| crystal | case | functional | remark | base-10 logarithm of the equilibrium fractional coverage of the intact adsorbate at 250 °C, without reactions |
|---|---|---|---|---|
| non-crystalline SiO2 with 4.1 surface OH groups per square nanometer | Mo(CO)6 adsorbed on a full inhibitor layer of acetic acid (bound by AcOH + OH* → C2H3O2* + H2O; 3.4 per nm²), less one molecule per cell,, 1.45 nm² slab cell, gas phase at 10 Pa | transition-state theory on optB88-vdW//r2SCAN+rVV10 | not checked against measurements; one patch of a glass that a learned potential made; the slab has a lower form; with estimated vibrations | -5.9 |